Compound  Method  Remark  ΔE_rxn (species adsorbed separately) [eV]
reaction Hf(cyclo[CCHCHCHCH])Cl* → Hf(cyclo[CCHCHCHCH])* + Cl* on Hf/N-terminated HfN(100)  r2SCAN+rVV10//rev-vdW-DF2  this method puts whole depositions too far uphill  0.81